Computed values

Calculations on In5N2Sb3 [Imm2] (+0.8% uniaxial strain parallel to [010]) with PET-OMAD-S (machine-learned potential) yield an energy difference ΔE with respect to the unstrained lattice of 0.327 meV atom⁻¹ and a uniaxial stress (+ tensile, − compressive) of 0.581 GPa.

Calculations on CClN [Pmmn] (under 3 GPa) with PBEsol+D3(BJ) yield a conduction-band effective mass of 0.73 m₀.

Calculations on Sn2MnSe3S3 [Cm] (+1% (001) biaxial strain) with HISS yield a calculated bandgap energy of 0.2 eV.

With PBEsol+DMFT, we obtain for NiAg2Mn2O6 [R3] (under 6 GPa) a largest long-lived d-shell local moment in the paramagnetic state of 2.935 μ_B and a max. d-shell μ_inst of 3.119 μ_B.

With HSE06, we obtain for Ba2Cd4Si3GeO14 [Pm] (constrained to the Ba2Zn4Si3GeO14 lattice) a calculated bandgap energy of 3.9 eV.

With r2SCAN, we obtain for SrPtSb [P63/mmc] an average DOS within approximately ±0.2 eV of the Fermi level of 0.772 states/eV per atom.

Calculations on NpO2F2 [R-3m] (+2% uniaxial strain parallel to [11-20]) with rVV10 yield a highest spin moment of any atom of 0.785 μ_B, an energy difference ΔE with respect to the unstrained lattice of 2.311 meV atom⁻¹ and a uniaxial stress (+ tensile, − compressive) of 2.374 GPa.

With HSEsol, we obtain for BaGa2B2O7 [Cmcm] a calculated minimum direct band gap of 5.903 eV.